Mg₃Cu₇Zn₂ (#166) by r²SCAN -> plasma frequency 6.80 eV, rms Fermi velocity 8.23 ×10⁵ m/s, resistivity times mean free path 9.55 ×10⁻¹⁶ Ω m², lowest plasma frequency 6.19 eV, highest plasma frequency 7.88 eV, resistivity times mean free path along best axis 7.35 ×10⁻¹⁶ Ω m²
YRh₂In₂ (#11) by r²SCAN -> plasma frequency 3.53 eV, rms Fermi velocity 4.21 ×10⁵ m/s, resistivity times mean free path 17.9 ×10⁻¹⁶ Ω m², lowest plasma frequency 2.69 eV, highest plasma frequency 3.92 eV, resistivity times mean free path along best axis 14.4 ×10⁻¹⁶ Ω m²
CuAg₆Au₅ (#71) by r²SCAN -> plasma frequency 7.98 eV, rms Fermi velocity 12.6 ×10⁵ m/s, resistivity times mean free path 10.1 ×10⁻¹⁶ Ω m², lowest plasma frequency 7.73 eV, highest plasma frequency 8.32 eV, resistivity times mean free path along best axis 9.26 ×10⁻¹⁶ Ω m²
Cu12Ga3Ge (P4/mmm) by r²SCAN -> plasma frequency 7.84 eV, rms Fermi velocity 10.0 ×10⁵ m/s, resistivity times mean free path 8.28 ×10⁻¹⁶ Ω m², lowest plasma frequency 7.48 eV, highest plasma frequency 8.02 eV, resistivity times mean free path along best axis 7.84 ×10⁻¹⁶ Ω m²
Y₄ScS₇ (#8) by r²SCAN -> plasma frequency 2.07 eV, rms Fermi velocity 5.57 ×10⁵ m/s, resistivity times mean free path 64.7 ×10⁻¹⁶ Ω m², lowest plasma frequency 0.80 eV, highest plasma frequency 3.17 eV, resistivity times mean free path along best axis 28.5 ×10⁻¹⁶ Ω m²
Ta₃VMo₈ (#71) by r²SCAN -> plasma frequency 6.32 eV, rms Fermi velocity 7.81 ×10⁵ m/s, resistivity times mean free path 10.2 ×10⁻¹⁶ Ω m², lowest plasma frequency 6.09 eV, highest plasma frequency 6.46 eV, resistivity times mean free path along best axis 9.86 ×10⁻¹⁶ Ω m²
Sr₂Ir₃AuGa₄ (#115) by r²SCAN -> plasma frequency 3.86 eV, rms Fermi velocity 5.01 ×10⁵ m/s, resistivity times mean free path 17.1 ×10⁻¹⁶ Ω m², lowest plasma frequency 3.30 eV, highest plasma frequency 4.11 eV, resistivity times mean free path along best axis 14.6 ×10⁻¹⁶ Ω m²
Sc₃RhGa₃ (#12) by r²SCAN -> plasma frequency 2.44 eV, rms Fermi velocity 3.15 ×10⁵ m/s, resistivity times mean free path 28.1 ×10⁻¹⁶ Ω m², lowest plasma frequency 1.63 eV, highest plasma frequency 3.30 eV, resistivity times mean free path along best axis 16.4 ×10⁻¹⁶ Ω m²
Y₆RhSn₂ (#189) by r²SCAN -> plasma frequency 2.27 eV, rms Fermi velocity 2.76 ×10⁵ m/s, resistivity times mean free path 31.1 ×10⁻¹⁶ Ω m², lowest plasma frequency 1.34 eV, highest plasma frequency 3.44 eV, resistivity times mean free path along best axis 14.9 ×10⁻¹⁶ Ω m²
SrZnSi (P63/mmc) by r²SCAN -> plasma frequency 2.38 eV, rms Fermi velocity 4.59 ×10⁵ m/s, resistivity times mean free path 43.6 ×10⁻¹⁶ Ω m², lowest plasma frequency 1.57 eV, highest plasma frequency 2.69 eV, resistivity times mean free path along best axis 36.2 ×10⁻¹⁶ Ω m²
Na3Pt4Ge4 (I-43m) by r²SCAN -> plasma frequency 3.61 eV, rms Fermi velocity 6.34 ×10⁵ m/s, resistivity times mean free path 25.2 ×10⁻¹⁶ Ω m²
MnNi₉Al₂ (#123) by r²SCAN -> plasma frequency 4.21 eV, rms Fermi velocity 3.64 ×10⁵ m/s, resistivity times mean free path 11.7 ×10⁻¹⁶ Ω m², lowest plasma frequency 3.79 eV, highest plasma frequency 4.41 eV, resistivity times mean free path along best axis 10.7 ×10⁻¹⁶ Ω m²
Sc2MgPd5 (Pbam) by r²SCAN -> plasma frequency 1.88 eV, rms Fermi velocity 3.13 ×10⁵ m/s, resistivity times mean free path 50.3 ×10⁻¹⁶ Ω m², lowest plasma frequency 1.63 eV, highest plasma frequency 2.11 eV, resistivity times mean free path along best axis 40.7 ×10⁻¹⁶ Ω m²
Ti₄Pt₃Cu₄ (#71) by r²SCAN -> plasma frequency 3.97 eV, rms Fermi velocity 3.95 ×10⁵ m/s, resistivity times mean free path 13.1 ×10⁻¹⁶ Ω m², lowest plasma frequency 1.09 eV, highest plasma frequency 5.03 eV, resistivity times mean free path along best axis 8.36 ×10⁻¹⁶ Ω m²
MgPd₄Cu (#12) by r²SCAN -> plasma frequency 5.77 eV, rms Fermi velocity 6.29 ×10⁵ m/s, resistivity times mean free path 10.5 ×10⁻¹⁶ Ω m², lowest plasma frequency 5.41 eV, highest plasma frequency 6.21 eV, resistivity times mean free path along best axis 8.52 ×10⁻¹⁶ Ω m²
Ba₂NiZn₄ (#139) by r²SCAN -> plasma frequency 2.52 eV, rms Fermi velocity 2.98 ×10⁵ m/s, resistivity times mean free path 25.8 ×10⁻¹⁶ Ω m², lowest plasma frequency 2.35 eV, highest plasma frequency 2.85 eV, resistivity times mean free path along best axis 19.9 ×10⁻¹⁶ Ω m²